oxygen vacancy near the a-HfO2/a-SiO2 interface, 0.8 Å into the amorphous SiO2 from interface 1 | HISS (remark: one site in one model; shallow levels aren't counted; a nearby site is lower; a lower state of another sort isn't counted) | stable charge with the Fermi level at the VBM of amorphous HfO2: 2 e | stable charge with the Fermi level at the CBM of amorphous HfO2: 0.00 e